Computed values

compound & space group & method & B_0 [GPa] \\
\hline
CaLa2O2 & I4/mmm & PBEsol & 30 \\
Sc3InAl4N8 & Pm & PBEsol & 167 \\
BeCd2HgTe4 & I-42m & r2SCAN & 44 \\
CoPt & P-3m1 & MACE-MPA-0 (machine-learned potential) & 221 \\
SrSnS3 & R-3 & PBEsol & 55 \\
CuAl11 & C2/m & EAM (force field) & 80 \\
Ag2SiSTe2 & Cmc21 & PET-OMAD-S (machine-learned potential) & 46 \\
Ba3STeSe & P2/m & PBEsol & 39 \\
CsKMg2As2 & P4mm & PET-MAD-S 1.6 (machine-learned potential) & 20 \\
Hg3ZnSe2Te2 & R3m & Stillinger-Weber (force field) & 49 \\
SnGe4Si & I-4m2 & PET-OMat-S (machine-learned potential) & 54 \\
CsNa2TaS4 & I-42m & MACE-MPA-0 (machine-learned potential) & 21 \\